Simulation summary

amorphous InGaZnO4 (a-InGaZnO4), Zn atom (bonded to 4 O; 3.83 Å from the defect) at an O vacancy holding two H (charge +2; as one H on metal and a hydroxyl; the missing O was bonded to 1 In, 1 Ga and 1 Zn; nearest metals Zn at 1.9 Å, Ga at 2.0 Å, In at 2.5 Å, Ga at 2.7 Å and Ga at 3.1 Å); HSE06 on r2SCAN geometries (remark: such values missed their lab check; a learned potential made the glass); quadrupole coupling C_Q of ⁶⁷Zn: 21.1 MHz